First-principles data

According to r2SCAN, K2HgCl4·H2O [Pbam] has a K_0 of 18 GPa.
According to r2SCAN+rVV10, NaOH·H2O [Pbca] has a K_0 of 30 GPa.